Relaxed structures from a DFT study of TaBr5 adsorbed on Al-terminated Al3Ta(110) precovered with 3.6 CH3CH(CH2)CH3 per nm²

They can include metastable forms and reference structures, such as a clean host or a free molecule. Learned potentials proposed many of the starting structures, and made any amorphous part.

A slab (Al66Br5C20H45Ta19), relaxed in rev-vdW-DF2 with the first 48 atoms held:
155
Lattice="10.8783 0 0 -2.7196 12.8247 0 0 0 27.5" pbc="T T F"
Al 1.36 2.138 6
Al 4.079 2.138 6
Al 6.799 2.138 6
Al 9.518 2.138 6
Al -1.36 6.412 6
Al 1.36 6.412 6
Al 4.079 6.412 6
Al 6.799 6.412 6
Al -1.36 10.687 6
Al 1.36 10.687 6
Al 4.079 10.687 6
Al 6.799 10.687 6
Al 0 0 7.36
Ta 2.72 0 7.36
Al 5.439 0 7.36
Ta 8.159 0 7.36
Ta 0 4.275 7.36
Al 2.72 4.275 7.36
Ta 5.439 4.275 7.36
Al 8.159 4.275 7.36
Al 0 8.55 7.36
Ta 2.72 8.55 7.36
Al 5.439 8.55 7.36
Ta 8.159 8.55 7.36
Al 1.36 2.138 8.72
Al 4.079 2.138 8.72
Al 6.799 2.138 8.72
Al 9.518 2.138 8.72
Al -1.36 6.412 8.72
Al 1.36 6.412 8.72
Al 4.079 6.412 8.72
Al 6.799 6.412 8.72
Al -1.36 10.687 8.72
Al 1.36 10.687 8.72
Al 4.079 10.687 8.72
Al 6.799 10.687 8.72
Ta 0 0 10.079
Al 2.72 0 10.079
Ta 5.439 0 10.079
Al 8.159 0 10.079
Al 0 4.275 10.079
Ta 2.72 4.275 10.079
Al 5.439 4.275 10.079
Ta 8.159 4.275 10.079
Ta 0 8.55 10.079
Al 2.72 8.55 10.079
Ta 5.439 8.55 10.079
Al 8.159 8.55 10.079
Al 1.337 2.139 11.353
Al 6.792 2.147 11.367
Al -1.34 6.41 11.371
Al 4.093 6.419 11.355
Al -1.361 10.691 11.387
Al 4.087 10.677 11.382
Al 9.506 2.133 11.504
Al 4.063 2.152 11.475
Al 1.376 6.408 11.497
Al 6.813 6.425 11.495
Al 1.36 10.679 11.478
Al 6.804 10.694 11.506
Ta 2.661 0.023 12.728
Ta 8.11 0.011 12.738
Ta 0 4.256 12.737
Ta 8.229 8.559 12.723
Ta 5.446 4.279 12.755
Al 5.38 0.051 12.945
Al 2.717 4.233 12.932
Ta 2.775 8.515 12.876
Al 8.164 4.27 13.04
Al 5.522 8.583 12.957
Al 0.064 8.561 13.065
Al 8.086 12.785 13.062
Al 1.309 2.132 13.948
Al 4.146 6.325 13.944
Al 6.78 2.139 13.968
Al -1.342 6.401 13.958
Al -1.373 10.684 14.008
Al 4.097 10.781 13.976
Al 1.302 10.883 14.246
Al 4.077 2.138 14.308
Al 1.358 6.286 14.329
Al 6.852 6.473 14.304
Al 9.491 2.124 14.373
Al 6.764 10.649 14.498
Br 3.181 8.938 15.751
H -0.542 7.672 16.029
H 0.729 0.751 16.238
C 3.471 2.208 16.236
H 2.39 2.467 16.191
C 6.485 6.999 16.214
H 5.584 7.639 16.194
H 1.947 4.809 16.31
C 1.611 5.863 16.306
C 9.267 2.24 16.377
H 7.886 9.632 16.389
H 8.63 3.132 16.533
H 7.311 7.678 16.479
C 7.193 10.487 16.489
Br 3.612 12.477 16.472
H 3.473 1.157 16.582
H 7.842 11.369 16.625
H 8.645 1.377 16.68
H 6.207 2.743 16.786
H 5.934 4.993 16.756
H -0.395 5.276 16.842
H 2.429 6.45 16.756
Br -0.52 10.697 16.849
H 4.13 4.152 16.858
H 0.252 3.157 16.966
H 8.411 5.274 17.044
C -0.232 7.415 17.06
C 0.352 6.018 17.184
C 0.429 1.032 17.266
C -0.389 2.318 17.305
C 4.104 3.131 17.285
C 6.333 5.888 17.26
Ta 1.931 10.891 17.251
H 0.533 8.144 17.354
H 5.444 9.752 17.572
H 10.712 0.204 17.667
C 5.525 2.715 17.653
H -1.102 7.57 17.714
C 7.692 5.515 17.843
C 6.386 10.284 17.795
H 1.345 1.105 17.87
H 5.792 12.41 17.858
H 4.333 6.42 17.971
H 5.53 1.696 18.064
H 2.195 3.38 18.302
H 5.942 3.375 18.425
C 5.348 6.271 18.371
H 8.111 6.349 18.428
H 7.444 8.439 18.374
H 7.626 4.643 18.509
C 6.064 11.591 18.532
C 3.245 3.185 18.555
C 0.645 5.771 18.671
C 10.06 2.592 18.754
H 9.55 3.56 18.849
C 7.193 9.425 18.784
H 1.017 4.761 18.866
H 5.651 7.206 18.862
Br 2.755 9.245 18.905
H 1.405 6.485 19.027
H 8.137 9.937 19.036
H 9.364 1.808 19.096
H 3.285 2.229 19.095
H 5.294 5.489 19.145
H 6.94 11.921 19.111
Br 1.297 12.398 19.129
H 3.584 3.979 19.238
H 5.237 11.449 19.246
H -0.265 5.918 19.276
H 0.046 2.593 19.436
H 6.633 9.275 19.721
